Computed values

DFT-HSE06 predicts that Nb$_{2}$V$_{3}$W$_{3}$ in Cmmm has an enthalpy of formation of 0.00 eV/atom.
DFT-PBEsol predicts that a neutral N interstitial in Ca5TaN4F2 in Amm2 (36-atom cell) has a density of states N(E) averaged over approximately E$_{F}$ ± 0.4 eV of 0.002 states/eV per atom.
DFT-PBEsol gives FeHg$_{3}$Se$_{9}$Zn$_{5}$ in P3 (distant pair) (remark: doubtful: the moment doesn't fit the electron count, so bands are partly filled on this k-mesh) a net μ$_{spin}$ per cell of 8.222 μB and a highest spin magnetic moment among all atomic sites of 3.246 μB.
DFT-r2SCAN gives the (11-20) surface of PdPtGe in P3m1 (4.1 Å film) a mean NN distance of 2.436 Å, a distance between the top and bottom atomic planes of the slab of 2.837 Å and a smallest interatomic separation of 2.413 Å.
r2SCAN+SOC gives a neutral niobium vacancy defect (next to 8 Nb) in Nb$_{9}$Ta$_{7}$ in Pm$\bar{3}$m (periodic cell with 32 atoms) a density of states N(E) averaged over approximately E$_{F}$ ± 0.4 eV of 1.191 states/eV per atom.
SOGGA gives cobalt substituting for nickel in monoclinic LaRh<sub>2</sub>NiB in No. 10 (1 out of 6) a density of states N(E) averaged over approximately E$_{F}$ ± 0.4 eV of 0.272 states/eV per atom.
DFT-PBEsol gives AuCu$_{2}$Hf$_{3}$Zn$_{3}$ in P$\bar{6}$2m a density of states N(E) averaged over approximately E$_{F}$ ± 0.2 eV of 0.646 states/eV per atom, a G$_{VRH}$ of 46.77 GPa, a VRH Young's modulus of 126.5 GPa, an elastic modulus C$_{11}$ of 222.4 GPa, an elastic modulus C$_{12}$ of 86.55 GPa and an elastic modulus C$_{13}$ of 135.9 GPa.
DFT-r2SCAN gives the (0001) surface of Sc4Pd2Ag in R-3m (14.8 Å film) a density of states N(E) averaged over approximately E$_{F}$ ± 0.2 eV of 0.879 states/eV per atom.
SevenNet-l3i5 (machine-learned potential) gives a neutral O interstitial in Ca2Ag4ZnAl3 in P-4m2 (30-atom cell, from the pure elements) an E$_{f}$ of -3.48 eV.
DFT-HSE06 gives the (10$\bar{1}$0) AsMg$_{2}$Ni$_{3}$ surface in P6$_{3}$/mmc (4.3-Å-thick slab) (remark: doubtful: it includes the strain energy of another functional's geometry) a surface formation energy of 1.55 J/m².
DFT (LDA) gives cadmium incorporated on the magnesium sublattice (site 4 of 7) in Mg$_{14}$SnY in Amm2 (sublattice concentration 1/42) a density of states N(E) averaged over approximately E$_{F}$ ± 0.4 eV of 0.475 states/eV per atom.
DFT-PBEsol gives CoCuS$_{2}$ in R$\bar{3}$m a V/N of 15.5 Å^3/atom.
PET-OMat-S (machine-learned potential) predicts that CsTl2NbTe4 in I-42m has an enthalpy of formation of -0.52 eV/atom.
PET-OMAD-S (machine-learned potential) gives tungsten incorporated on the titanium sublattice in delta′-NTi$_{2}$ (sublattice concentration 1/20) an energy of substitution of 1.57 eV.
MS-PBEl predicts that the (10$\bar{1}$0) CsMo$_{3}$Te$_{3}$ surface in P6$_{3}$/m (8.7-Å-thick slab) (remark: doubtful: it includes the strain energy of another functional's geometry) has a surface formation energy of 0.09 J/m².
DFT-PBEsol gives Ni$_{3}$Pt$_{2}$Si$_{2}$ in C2/m a density of states N(E) averaged over approximately E$_{F}$ ± 0.4 eV of 0.549 states/eV per atom, a G$_{VRH}$ of 68.85 GPa, a VRH Young's modulus of 187.8 GPa, a Poisson's ratio ν$_{H}$ in the Hill approximation of 0.364, a longitudinal sound speed in the polycrystalline material of 5.162 km/s and a S-wave velocity of the polycrystalline material of 2.387 km/s.
DFT-HSE06 gives lead incorporated on the aluminum sublattice (next to 6 Al, 2 Cu and 6 Ru) in Al$_{6}$CuRu$_{5}$ in C2/m (sublattice concentration 1/12) an energy of substitution of 3.07 eV.
DFT (LDA) gives lead incorporated on the aluminum sublattice in Al$_{2}$BeN$_{4}$Si in I$\bar{4}$2m (sublattice concentration 1/16) a net μ$_{spin}$ per cell of 0.999 μB and a highest spin magnetic moment among all atomic sites of 0.157 μB.
DFT-r2SCAN gives the neutral hydrogen interstitial in tetragonal Na$_{3}$S$_{4}$Sb (32-atom supercell, referenced to the pure elements) an E$_{f}$ of 0.93 eV.
DFT-HSE06 gives the (100) N$_{3}$TaZn$_{2}$ surface in Cmc2$_{1}$ (4.9-Å-thick slab) a valence band maximum below the vacuum level of 5.98 eV.
r2SCAN+D3(BJ) gives a two-dimensional crystal of InSbSeTe$_{2}$ in R$\bar{3}$m (layer count 2) a cleaving energy of 0.31 J/m².
DFT-PBEsol predicts that Y substituting for Ru in layered perovskite Sr2RuO4 in I4/mmm (1 in 5) has an energy of substitution of -5.26 eV.
DFT-PBEsol gives CoFe in P-6m2 a density of states N(E) averaged over approximately E$_{F}$ ± 0.4 eV of 1.858 states/eV per atom.
r2SCAN+SOC predicts that selenium incorporated on the tellurium sublattice (next to 3 Ag and 3 Sb) in Ag$_{4}$GeSb$_{3}$Te$_{8}$ in R$\bar{3}$m (sublattice concentration 1/16) has a density of states N(E) averaged over approximately E$_{F}$ ± 0.4 eV of 0.270 states/eV per atom.
DFT-r2SCAN predicts that ruthenium incorporated on the cobalt sublattice in BCo$_{6}$Ti$_{2}$ in Fm$\bar{3}$m (sublattice concentration 1/24) (remark: doubtful) has a density of states N(E) averaged over approximately E$_{F}$ ± 0.4 eV of 0.414 states/eV per atom, a spin polarization P close to the Fermi level of -59.14 %, a net μ$_{spin}$ per cell of 12.35 μB and a highest spin magnetic moment among all atomic sites of 0.967 μB.
HSEsol gives the (110) Co$_{3}$Pt$_{5}$ surface in P4/mmm (7.6-Å-thick slab) a theoretical bandgap of 0.00 eV.
DFT-HSE06 predicts that HgGa2Se2Te2 in C2 has a lattice parameter a of 8.379 Å, a b-axis length of 11.31 Å, a cell parameter along the c axis of 5.989 Å, a D$_{calc}$ of 6.050 g/cm³, a mean NN distance of 2.532 Å and an average distance between Ga and its 4 nearest neighbours of 2.533 Å.
DFT-HSE06 gives the (010) Au$_{4}$Pd$_{3}$ surface in Immm (5.9-Å-thick slab) a theoretical bandgap of 0.00 eV.
MACE-MPA-0 (machine-learned potential) gives cobalt incorporated on the germanium sublattice (site 1 of 2) in α-Ge$_{3}$N$_{4}$ (sublattice concentration 1/12) an energy of substitution of 3.06 eV.
DFT-HSE06 gives the (110) surface of Fe2Ir in C2/m (10.5 Å film) a density of states N(E) averaged over approximately E$_{F}$ ± 0.2 eV of 0.391 states/eV per atom, a spin polarization P close to the Fermi level of -31.79 % and a highest spin magnetic moment among all atomic sites of 3.469 μB.
r2SCAN+D3(BJ) predicts that Pt$_{4}$S$_{7}$Se in Pm (remark: doubtful) has a directional harmonic mean hole mass ⟨1/m$_{h}$*⟩⁻¹ of 1.348 m0.
DFT-r2SCAN predicts that the (100) Co$_{2}$Si$_{2}$Y surface in I4/mmm (5.7-Å-thick slab) has a vacuum work function of 4.17 eV.